## elemental silicon (Si), Zn–vacancy pair (ZnSi–VSi), total magnetization (μB): 1 for q = -1, 2 for q = -2, metastable minimum for q = -2
DD-r2SCAN results
remark: it has rearranged away from the named sites; the spin is unsure
(-/2-) CTL above the VBM: 0.83 eV
(-/2-) CTL below the CBM: 0.31 eV

## β-trisilicon tetranitride (P6₃/m), interstitial Ir atom (Irᵢ), total magnetization (μB): 1 for q = -2, 0 for q = -3, metastable minimum for q = -2
DFT (r2SCAN) results
remark: one charge is never the lowest (negative U); this method missed its lab check
(2-/3-) CTL above the VBM: 3.20 eV
(2-/3-) CTL below the CBM: 1.79 eV

## I_Se in free-standing monolayer 1T-PtSe₂
r2SCAN+rVV10 with spin–orbit coupling results
remark: such values missed their lab check
(+/0) CTL above the VBM: 0.57 eV
(+/0) CTL below the CBM: 0.83 eV
Fermi-level position of the +1/0 charge-state transition, with the vacuum level as zero: -5.18 eV
(0/-) CTL above the VBM: 1.46 eV
(0/-) CTL below the CBM: -0.06 eV
Fermi-level position of the 0/-1 charge-state transition, with the vacuum level as zero: -4.29 eV

## 4H-SiC (P63mc), Ga on Si's site, on the hexagonal site of Si, net spin 1 μB at charge 0 and 0 μB at charge -1
DD-r2SCAN results
(0/-) CTL above the VBM: 0.35 eV
(0/-) CTL below the CBM: 3.15 eV
measured: SiC (4H, P63mc): defect level above the valence band 0.3 eV (for Ga, acceptor), defect level above the valence band 0.27 eV (for Ga, acceptor)

## alpha-quartz silicon(IV) oxide, Mg dopant on a Si site (MgSi), spin magnetic moments of 0 and 1 μB in charge states 0 and -1, respectively
DD-r2SCAN results
remark: it has rearranged away from the named sites
(0/-) CTL above the VBM: 3.42 eV
(0/-) CTL below the CBM: 7.16 eV

## Mo atom dissolved interstitially in amorphous AlN, mean of per-cell minimum-energy sites
HSE06 on r2SCAN geometries results
remark: not checked against measurements; a learned potential made the glass
(4+/3+) CTL above the VBM: 0.72 eV
(3+/2+) CTL above the VBM: 1.30 eV
(2+/+) CTL above the VBM: 1.59 eV
(+/0) CTL above the VBM: 2.15 eV

## free-standing 2H-MoS₂ monolayer with Au at the S site
dielectric-dependent range-separated hybrid r2SCAN results
remark: such values missed their lab check
(+/0) CTL above the VBM: 1.22 eV
(+/0) CTL below the CBM: 1.53 eV
Fermi-level position of the +1/0 charge-state transition, with the vacuum level as zero: -5.44 eV
(0/-) CTL above the VBM: 2.17 eV
(0/-) CTL below the CBM: 0.59 eV
Fermi-level position of the 0/-1 charge-state transition, with the vacuum level as zero: -4.49 eV

## m-hafnium(IV) oxide, Cu dopant on a Hf site (CuHf), total magnetization (μB): 2 for q = -1, 1 for q = -2, metastable minimum for q = -2
hybrid DFT (HSE06) results
remark: the spin is unsure
(-/2-) CTL above the VBM: 1.71 eV
(-/2-) CTL below the CBM: 4.01 eV

## gallium mononitride (GaN), Sr dopant on a Ga site (SrGa)
hybrid DFT (HSE06) results
remark: the host's gap may be too narrow; not checked against measurements
(+/0) CTL above the VBM: 0.26 eV
(+/0) CTL below the CBM: 2.95 eV
(0/-) CTL above the VBM: 0.69 eV
(0/-) CTL below the CBM: 2.53 eV

## O_i defect in amorphous In-Ga-Zn oxide, cation ratio In:Ga:Zn = 2:1:1, peroxide configuration when the defect charge is 0, one O coordinated by Ga (2.01 Å) and In (2.18 Å), the other by three In (2.20, 2.21, 2.60 Å)
hybrid DFT (HSE06) results
remark: a learned potential made the glass; not checked against measurements, and a related check on crystals missed; one site in one model
(0/2-) CTL above the VBM: 1.84 eV

## CuAu-I Ga₀.₅Al₀.₅As, P dopant on an Al site (PAl), atomically ordered alloy
r2SCAN with HSE06 band edges results
remark: a charge may not be stable
(0/-) CTL above the VBM: 1.77 eV
(0/-) CTL below the CBM: 0.08 eV

## ordered Hf₀.₅Zr₀.₅O₂ (Pc), Pt dopant on a Hf site (PtHf), total magnetization (μB): 1 for q = -1, 0 for q = -2, metastable minimum for q = -1
DD-r2SCAN results
(-/2-) CTL above the VBM: 2.44 eV
(-/2-) CTL below the CBM: 3.89 eV

## diamond-cubic Ge (Fd-3m), interstitial Zn, net spin 1 μB at charge +1 and 0 μB at charge 0
DFT (r2SCAN) results
remark: this method missed its lab check
(+/0) CTL above the VBM: 0.19 eV
(+/0) CTL below the CBM: 0.26 eV

## an adatom of O on free-standing monolayer GaS
rev-vdW-DF2 results
remark: the same atoms are lower as another defect; such values missed their lab check
(0/-) CTL above the VBM: 2.72 eV
(0/-) CTL below the CBM: -0.29 eV
Fermi-level position of the 0/-1 charge-state transition, with the vacuum level as zero: -3.72 eV
(-/2-) CTL above the VBM: 3.01 eV
(-/2-) CTL below the CBM: -0.58 eV
Fermi-level position of the -1/-2 charge-state transition, with the vacuum level as zero: -3.43 eV

## I on S's site in free-standing monolayer 1T-SnS2
rev-vdW-DF2 results
remark: a carrier spreads over the cell; such values missed their lab check
(+/0) CTL above the VBM: 1.08 eV
(+/0) CTL below the CBM: 0.41 eV
Fermi-level position of the +1/0 charge-state transition, with the vacuum level as zero: -5.87 eV

## zinc-blende InP (F-43m), interstitial Co
hybrid DFT (HSE06) results
remark: a lower state may be missing; less sure for a partly filled d or f shell; this method missed its lab check
(2+/+) CTL above the VBM: 0.33 eV
(2+/+) CTL below the CBM: 1.09 eV